bare β-Si3N4(10-10), etch step CH2F2(g) → CH2F (on 1 N) + F (on 1 Si), with the surface's N-Si parted (CH2F2 breaking its C-F bond), 1.32 nm² cell; r2SCAN+rVV10; scissile F–C bond length in the transition structure 1.80 angstrom
pristine α-Al<sub>2</sub>O<sub>3</sub>(0001), etch step COF2(g) → COF (on 1 Al and 1 O) + F (on 1 Al), with the surface's Al-Al, Al-O and Al-O parted (COF2 breaking its C-F bond), 1.37 nm² cell; r2SCAN+rVV10; scissile F–C bond length in the transition structure 1.50 angstrom